compound & space group & method & result \\
\hline
Sr$_4$SiI$_3$Br & #12 & r2SCAN & ρ 3.84 g/cm³; formation energy ΔE$_{cp}$ relative to the most competing phases 31 meV per atom; atomization energy per atom 3.44 eV/atom \\
Na3Y3I4Br8 & P2/m & PBE & ρ 2.57 g/cm³; atomization energy per atom 3.43 eV/atom \\
TlAl$_3$TeO$_8$ & #166 & r2SCAN+rVV10 & ρ 4.65 g/cm³; atomization energy per atom 5.25 eV/atom \\
epsilon-Ag$_2$V$_4$O$_{11}$ & #12 & r2SCAN+U & ρ 4.72 g/cm³; formation energy ΔE$_{cp}$ relative to the most competing phases 25 meV per atom \\